Computed values

crystal & space group & system & method & remark & lowest ω_opt(Γ) (< 0 if imaginary) [cm⁻¹] \\
\hline
Ta₂Mo₅Co & Pmmm & - & PET-OMat-S (machine-learned potential) & - & 91.12 \\
Ti₈Re & I4/mmm & - & PET-OMat-S (machine-learned potential) & - & -93.37 \\
C5H8NO3PS & P21/c & at 4.5 GPa & MACE-MPA-0+D3(BJ) (machine-learned potential) & doubtful: it relaxed to a cell whose proportions differ from the given one's by over 8% & 65.43 \\
Ca₄NiCo₃ & Pmm2 & - & PET-OMat-S (machine-learned potential) & - & 51.01 \\
BaCoCu₂ & R3̄m & - & DFT (PBEsol) & - & 49.89 \\
La6Bi3PSe2 & C2/m & - & MACE-MPA-0 (machine-learned potential) & - & 43.98 \\
Ga2PAs & Cm & +2% biaxial strain in the (010) plane & DFT (PBEsol) & - & 65.70 \\
LaHgPb & P6₃mc & - & hybrid DFT (HSE06) & - & -28.60 \\
V₂Cu₃Ni₃ & Pmmm & - & PET-OMat-S (machine-learned potential) & - & 71.72 \\
SrMg₂Nb₂O₈ & R3m & - & SevenNet-l3i5 (machine-learned potential) & - & -103.8 \\
CuZnAlSe₃ & Cm & - & SG4 & - & 55.43 \\
TiNi₃ & P2₁/m & - & MACE-MPA-0 (machine-learned potential) & - & 90.69 \\
NaLi₂AcP₂ & P3̄m1 & - & PET-OMat-S (machine-learned potential) & - & 97.04 \\
TiW3CN3 & P3m1 & - & MACE-MPA-0 (machine-learned potential) & - & 33.68 \\
Ti₃Co₂NiSi₃ & Cm & - & SevenNet-0 (machine-learned potential) & - & 93.43 \\
Sc5P4Sb & R-3m & - & SevenNet-l3i5 (machine-learned potential) & - & 58.29 \\
GeH₃Br & Cmc2₁ & - & PBEsol+D3(BJ) & - & 43.35 \\
SiGe & P6̄m2 & -1.5% (101̄0) biaxial strain & GFN1-xTB (tight binding) & - & 46.82 \\
CaTiSiGeO₇ & P1 & - & MACE-MPA-0+D3(BJ) (machine-learned potential) & - & 107.2 \\
Cd₂Al₂Te₄Se & P3̄m1 & - & PET-OMat-S+D3(BJ) (machine-learned potential) & - & 20.05 \\
Ir4Ni3Ag & P-4m2 & - & MACE-MPA-0 (machine-learned potential) & - & 89.40 \\
CoPd₂Ni₉ & P4/mmm & - & MACE-MPA-0 (machine-learned potential) & - & 99.95 \\
Mg2Pb2ZnSe5 & Imm2 & - & DFT (PBEsol) & - & -34.73 \\
MgScPt₄Ge₂ & Amm2 & - & PET-OMAD-S (machine-learned potential) & - & 63.83 \\